DFT results

C3HClTe3 [P2_1/c], pressure: 2 GPa by rVV10 => calculated smallest direct gap 0.942 eV